- trigonal GaAlNAs (P3m1), +0.75% [0001] uniaxial strain: DFT (PBE) lattice constant a 3.552 Å, lattice constant c 6.094 Å, density 4.629 g/cm³, mean distance to the nearest neighbour 2.112 Å, shortest distance from As to its first shell of neighbours 2.350 Å, longest distance from As to its first shell of neighbours 2.518 Å
- Mo2S3Se (Pmn21): r2SCAN+rVV10 (remark: doubtful: it includes the strain energy of another functional's geometry) energy relative to the Pmm2 order -2.275 meV/atom